Simulation summary

r2SCAN gives Sr3Lu4O9 [R3] an ε(0) of 16.
r²SCAN and HSE06 gives La4MnOS6 [P63mc] (remark: signs depend on the cell's orientation) an e15 of -0.64 C m⁻², an e31 of -0.03 C m⁻² and an e33 of -0.78 C m⁻².
r²SCAN+U and HSE06 gives low-temperature NaTiSi2O6 pyroxene an optical dielectric constant of 2.99, an ε_ion of 5.15, a refractive index of 1.73, a birefringence Δn of 0.034, an electronic zero-frequency reflectivity R(0) of 0.071 and an electronic dipole polarizability of 10.5 Å³ per formula unit.
r²SCAN+U predicts that VB4O7 [Cmcm] has a one-dimensional rms displacement of V atoms at 0 K of 0.039 Å, a one-dimensional rms displacement of B atoms at 0 K of 0.048 Å and a one-dimensional rms displacement of O atoms at 0 K of 0.047 Å.
r²SCAN + spin-orbit coupling gives Cu3SbS4 [Pmn21] (remark: The undoped crystal's own electrons and holes change the coefficient by 10 μV/K or more up to 10²⁰ per cm³ at 300 K, up to 10²⁰ at 600 K and up to 10²¹ at 900 K, and the second set's often at heavier doping and lower temperature too. Those values, of which some even have their sign reversed, hang on the gap, and on giving electrons and holes the same relaxation time. r2SCAN usually makes a gap too narrow. HSE06 gives these bands a gap of 0.49 eV) an a-axis electrical conductivity per relaxation time σ/τ of the undoped material at 300 K of 1.4 ×10¹⁸ per Ω m s, an a-axis electrical conductivity per relaxation time σ/τ of the undoped material at 600 K of 5.9 ×10¹⁸ per Ω m s, an a-axis electrical conductivity per relaxation time σ/τ of the undoped material at 900 K of 13 ×10¹⁸ per Ω m s, an undoped conductivity σ along lattice vector b divided by scattering time τ at 300 K of 0.98 ×10¹⁸ per Ω m s, an undoped conductivity σ along lattice vector b divided by scattering time τ at 600 K of 2.9 ×10¹⁸ per Ω m s and an undoped conductivity σ along lattice vector b divided by scattering time τ at 900 K of 5.3 ×10¹⁸ per Ω m s.
r²SCAN + spin-orbit coupling gives Cu2ZrSe3 [C2/m] (remark: The undoped crystal's own electrons and holes change the coefficient by 10 μV/K or more up to 10¹⁸ per cm³ at 600 K and up to 10¹⁹ at 900 K, and the second set's often at heavier doping and lower temperature too. Those values, of which some even have their sign reversed, hang on the gap, and on giving electrons and holes the same relaxation time. r2SCAN usually makes a gap too narrow. HSE06 gives these bands a gap of 1.01 eV) an undoped Seebeck coefficient along the best-conducting direction at 300 K of 66 uV/K, an undoped Seebeck coefficient along the best-conducting direction at 600 K of -112 uV/K, an undoped Seebeck coefficient along the best-conducting direction at 900 K of -129 uV/K, a thermoelectric power of the undoped crystal along its second-best conducting axis at 300 K of -166 uV/K, a thermoelectric power of the undoped crystal along its second-best conducting axis at 600 K of -170 uV/K and a thermoelectric power of the undoped crystal along its second-best conducting axis at 900 K of -126 uV/K.
r²SCAN+rVV10 and r²SCAN gives BiSb3Te6 [Cm] (remark: signs depend on the cell's orientation) a piezoelectric constant d31 of 1.5 pC/N, a piezoelectric constant d32 of -3.2 pC/N, a piezoelectric constant d33 of 3.6 pC/N and a piezoelectric constant d35 of -6.0 pC/N.
r²SCAN + spin-orbit coupling gives free holes in Cs2UO2Cl4 [C2/m] (remark: The holes are so heavy that they may hop rather than move in bands, which the calculation assumes) a max. power factor/τ (T = 300 K) of 7.4 ×10¹⁰ W/(m K² s), a max. power factor/τ (T = 600 K) of 9.1 ×10¹⁰ W/(m K² s) and a max. power factor/τ (T = 900 K) of 10 ×10¹⁰ W/(m K² s).
HSE06 + spin-orbit coupling gives defect chalcopyrite HgGa2Se4 [I-4] a ratio of electrical conductivity to relaxation time at 900 K without doping of 7.1e-05 ×10¹⁸ per Ω m s.
r2SCAN gives Li2CdSiO4 [Pmn21] (temperature: 300 K) a median speed of the phonons responsible for heat conduction along the easiest heat-flow direction of 2.6 km/s and a median phonon lifetime (heat-carrying modes, κ_max direction) of 19 ps.
r²SCAN + spin-orbit coupling predicts that electrons in alpha-CaAlF5 [C2/c] has a S (900 K, doping 1e+18 cm⁻³) of -565 uV/K, a S (900 K, doping 1e+19 cm⁻³) of -368 uV/K and a S (900 K, doping 1e+20 cm⁻³) of -181 uV/K.
r²SCAN + spin-orbit coupling gives n-type carriers in SbP3O9 [Cc] a S (600 K, doping 1e+18 cm⁻³) of -682 uV/K, a S (600 K, doping 1e+19 cm⁻³) of -484 uV/K, a S (600 K, doping 1e+20 cm⁻³) of -288 uV/K and a S (600 K, doping 1e+21 cm⁻³) of -106 uV/K.
r2SCAN gives Ba3SrSi8O8N8 [P1] (remark: signs depend on the cell's orientation) a nonlinear optical coefficient d13 of 0.80 pm/V, a nonlinear optical coefficient d12 of 0.77 pm/V, a nonlinear optical coefficient d11 of -0.74 pm/V, a nonlinear optical coefficient d32 of 0.12 pm/V, a nonlinear optical coefficient d16 of 0.10 pm/V and a nonlinear optical coefficient d33 of -0.10 pm/V.
r²SCAN+U predicts that MgV3O7 [Pnma] (remark: without LO-TO splitting) has a highest phonon wavenumber at q = 0 (without LO–TO splitting) of 1070 cm^-1.
r²SCAN+U gives MgZnNiTi3O9 [P3] (temperature: 300 K) a κ_L along a in a single 100 nm grain of 4.1 W/(m·K), a κ_L along b in a single 100 nm grain of 4.1 W/(m·K) and a c-axis κ_ph within one 100 nm crystallite of 3.7 W/(m·K).
r2SCAN predicts that D024 ZrPd3 [P63/mmc] has a largest phonon frequency in the Brillouin zone of 212 cm^-1, a centroid of the phonon DOS of 146 cm^-1, a Debye characteristic temperature from the first moment of the phonon spectrum of 279 K, a widest phononic band gap of 0 cm^-1, a vibrational energy at 0 K of 27.1 meV/atom and a constant-volume specific heat (Cv, 298 K) of 0.233 J/(g K).
r2SCAN gives the Ca 2p photoelectron line of Ca2Pd3AuIn2 [P3m1] (reference: calcium, in space group 225) a binding energy below the Fermi energy of 345.38 eV, a shift in binding energy of -0.82 eV, an initial-state contribution to the core-level shift of -1.48 eV and a final-state contribution to the core-level shift of 0.66 eV.
HSE06 + spin-orbit coupling predicts that free holes in MgGeSe2 [P-3m1] has a S (300 K, doping 1e+18 cm⁻³) of 575 uV/K, a S (300 K, doping 1e+19 cm⁻³) of 377 uV/K, a S (300 K, doping 1e+20 cm⁻³) of 186 uV/K and a S (300 K, doping 1e+21 cm⁻³) of 40 uV/K.
HSE06 predicts that the Mn 2p3/2 photoelectron line of wurtzite MnSe has a VBM-referenced binding energy (BE) of 637.88 eV.
r²SCAN and r²SCAN+rVV10 gives ZrGeTeSe3 [Cmc21] an optical dielectric constant of 10.3, an ε_ion of 3.52, a refractive index of 3.21, a birefringence Δn of 0.610, an electronic zero-frequency reflectivity R(0) of 0.276 and an electronic dipole polarizability of 28.0 Å³ per formula unit.
r²SCAN+U and HSE06 gives AgCoCrF6 [P-31c] an ε(0) of 5.
r2SCAN gives AgMg2AlS4 [I-42m] (at 600 K) a κ_L along a in a single 100 nm grain of 1.3 W/(m·K), a κ_L along b in a single 100 nm grain of 1.3 W/(m·K) and a c-axis κ_ph within one 100 nm crystallite of 1.4 W/(m·K).
r2SCAN predicts that Bi6WO12 [R-3] has a highest polar LO phonon frequency of 689 cm^-1.
r2SCAN predicts that perovskite GdGaO3 (temperature: 300 K) has a median MFP of heat-carrying phonons of 60 nm, a median velocity of the phonons responsible for heat conduction of 2.9 km/s and a median relaxation time of heat-carrying phonons of 16 ps.
HSE06 + spin-orbit coupling predicts that holes in thortveitite-type Ca2As2O7 [C2/m] has a max. power factor/τ (T = 300 K) of 17 ×10¹⁰ W/(m K² s), a max. power factor/τ (T = 600 K) of 25 ×10¹⁰ W/(m K² s) and a max. power factor/τ (T = 900 K) of 25 ×10¹⁰ W/(m K² s).
r2SCAN predicts that CrV4S8 [P63/mmc] (remark: without LO-TO splitting) has a highest phonon wavenumber at q = 0 (without LO–TO splitting) of 442 cm^-1.
r2SCAN predicts that MgSnF4 [C2/c] (remark: has imaginary modes; without LO-TO splitting) has a highest phonon wavenumber at q = 0 (without LO–TO splitting) of 456 cm^-1.
r²SCAN+rVV10 gives Y2SnTe4 [C2/m] (temperature: 300 K) a phonon frequency at which cumulative κ_lat reaches 50% of the total of 30 cm^-1 and a phonon frequency at which cumulative κ_lat reaches 90% of the total of 92 cm^-1.
r2SCAN predicts that YCuSe2 [P3m1] has a Fröhlich coupling constant α for electrons of 1.01, an electron polaron binding energy of 27 meV, a polaron effective mass m*_p (electron) of 0.90 m_e, a hole–LO-phonon Fröhlich coupling α_h of 0.764, a binding energy E_pol of a hole polaron of 20 meV and a hole effective mass including the polaron correction of 0.57 m_e.
r²SCAN+rVV10 predicts that Ba4CaTe5 [R-3m] has a vibrational contribution to the free energy at 50 K of 15 meV/atom, a vibrational contribution to the free energy at 100 K of 7 meV/atom, a vibrational contribution to the free energy at 200 K of -25 meV/atom, a vibrational contribution to the free energy at 298 K of -69 meV/atom, a vibrational contribution to the free energy at 600 K of -249 meV/atom and a vibrational contribution to the free energy at 1000 K of -547 meV/atom.
r²SCAN and HSE06 predicts that NaNpO2(CO3) [Pmn21] has a stiffness matrix element C11 of 199 GPa, a stiffness matrix element C12 of 55.5 GPa, a stiffness matrix element C13 of 8.5 GPa, a stiffness matrix element C22 of 130 GPa, a stiffness matrix element C23 of 20.4 GPa and a stiffness matrix element C33 of 27.2 GPa.
HSE06 + spin-orbit coupling predicts that holes in YCuSnSe2S [Cmcm] has a S (900 K, doping 1e+18 cm⁻³) of 733 uV/K, a S (900 K, doping 1e+19 cm⁻³) of 536 uV/K, a S (900 K, doping 1e+20 cm⁻³) of 342 uV/K and a S (900 K, doping 1e+21 cm⁻³) of 160 uV/K.